First-principles data

Pb7S2SeTe4 [R3m, no. 160] by PBEsol -> formation energy -0.43 eV per atom
SrCaSnP2 [Cmc21], on the lattice of SrCaZnP2 by HSE06 -> calculated band-gap energy 0.21 eV
ordered LiNbSe0.5Te1.5 [P3m1, no. 156], at 4 GPa by HSE06 -> calculated Eg (direct) 1.230 eV
LiMnAs [P4/nmm, no. 129], +1% biaxial strain in the (100) plane, other dimensions held by PBEsol -> average nearest-neighbour interatomic distance 2.525 Å, smallest first-neighbour distance of manganese 2.478 Å, longest center-to-vertex distance in the Mn coordination polyhedron 2.483 Å
Zn2Zr3O8 [C2/m] by PBEsol -> calculated band-gap energy 3.32 eV
CuInBr4 [I-4] by PET-MAD-S 1.6 (machine-learned potential) -> formation energy -0.91 eV per atom
Ag3Zn2F7 [I4/mmm, no. 139] by PBEsol -> orientationally averaged effective hole mass (harmonic average) 3.596 m_e
HRhS2 [Pmn21, no. 31] by rev-vdW-DF2 -> formation energy -0.42 eV per atom
Ca3Cr2O7 [I4/mmm, no. 139] by r²SCAN+rVV10 (remark: not the ground state) -> electronic density of states near the Fermi level (within about 0.4 eV) 0.386 states/eV per atom, spin polarization near EF 99.88 %, highest spin magnetic moment among all atomic sites 1.935 μ_B
Fe3Sn2 [R-3m, no. 166], at 1.5 GPa by r2SCAN -> calculated band-gap energy 0.00 eV
InGa2Al3As6 [P3m1, no. 156], on the lattice of InGa2Al3P6 by r2SCAN -> calculated Eg (direct) 1.182 eV
ordered Mg0.75Hg0.25S [Pmm2, no. 25] by PBEsol -> formation energy -1.10 eV per atom
Ti5Sn3 [P63/mcm, no. 193] by SevenNet-0 (machine-learned potential) -> formation energy -0.39 eV per atom
LaAuO2 [Pnnm], +1.5% biaxial strain in the (010) plane, other dimensions held by PBEsol -> calculated band-gap energy 2.20 eV
Ta4Pd3Au [Pm] by HSE06 -> volume per atom 16.7 Å³ per atom
Mn3Fe2Co2 [R3m] by r2SCAN -> volume per atom 10.1 Å³ per atom
Cu3In4Sn [P4mm, no. 99] by r2SCAN -> volume per atom 19.7 Å³ per atom
P2O5 (phosphorus pentoxide) [P63/mmc, no. 194] by PBEsol+D3(BJ) -> orientationally averaged effective hole mass (harmonic average) 1.954 m_e
L21 ZrCo2Ga, +1% biaxial strain in the (001) plane by PBEsol+SOC -> electronic density of states near the Fermi level (within about 0.2 eV) 0.499 states/eV per atom, highest spin magnetic moment among all atomic sites 0.561 μ_B, largest absolute orbital contribution to an atom's magnetic moment 0.021 μ_B
Li12As2BiP [Imm2, no. 44], -2.4% uniaxial strain along [010] by AK13 -> calculated band-gap energy 1.60 eV
In4Co [Ibam, no. 72] by r2SCAN -> formation energy 0.01 eV per atom
Ta3WCo8 [R3m], no spin by r2SCAN -> electronic density of states near the Fermi level (within about 0.4 eV) 1.380 states/eV per atom, energy relative to the ferromagnetically initialized state 114.1 meV per Co atom
IrO3 (iridium trioxide) [R-3c, no. 167], +1% biaxial strain in the (11-20) plane by PBEsol -> electronic density of states near the Fermi level (within about 0.2 eV) 0.492 states/eV per atom, energy difference ΔE with respect to the unstrained lattice 1.728 meV atom⁻¹, ⟨σ∥⟩ (tension positive) 2.900 GPa
La2OsRu2Ni [C2/m] by PBEsol -> volume per atom 17.8 Å³ per atom